Calculated properties

Within r2SCAN meta-GGA, the (110) surface of IrO3 (Fd-3m) is found to have a surface energy of 0.6 J/m². A (114) slab of Mn4Ni2Cu2N (I4/mmm) was studied in r2SCAN meta-GGA, where its surface energy equals 1.8 J/m². A (011) slab of WCoBe (Imma) was studied in r2SCAN meta-GGA, where its surface energy equals 3.1 J/m². A (10-14) slab of Mn3Ti2TcO9 (P3c1) was studied in r2SCAN+U (remark: may be polar), where its surface energy equals 1.4 J/m². Within r2SCAN meta-GGA, a (101) slab of VH2 (vanadium dihydride) (I4/mmm) is found to have a surface energy of 1.0 J/m². Within r2SCAN meta-GGA, a (22-1) slab of MnFe3Al (P21/c) is found to have a surface energy of 2.1 J/m². A (110) slab of TeO3 (tellurium trioxide) (Fddd) was studied in r2SCAN meta-GGA, where its surface energy equals 0.5 J/m². A (01-11) slab of PbGe2O6 (P321) was studied in r2SCAN meta-GGA, where its surface energy equals 1.0 J/m². A (114) slab of WTc2O7 (I-4m2) was studied in r2SCAN meta-GGA, where its surface energy equals 0.8 J/m². Within r2SCAN meta-GGA, a (100) slab of Mo2MnRu3Al2 (Pn-3m) is found to have a surface energy of 2.6 J/m². Within r2SCAN meta-GGA, a (011) slab of ZnZrN2 (Pna21) (remark: may be polar) is found to have a surface energy of 1.7 J/m². A (210) slab of RbBF4 (rubidium tetrafluoroborate) (Pnma) was studied in r2SCAN meta-GGA, where its surface energy equals 0.1 J/m². A (221) slab of YMgCu4 (Cmmm) was studied in r2SCAN meta-GGA, where its surface energy equals 1.3 J/m². A (112) slab of BaY2S4 (P-4m2) was studied in r2SCAN+rVV10, where its surface energy equals 0.8 J/m². Within r2SCAN+rVV10, a (100) slab of Sn4SbSe7 (Cm) is found to have a surface energy of 0.3 J/m². Within r2SCAN meta-GGA, a (101) slab of Cs4AgSb2Cl12 (P4/mmm) (alternate slab termination) is found to have a surface energy of 0.1 J/m².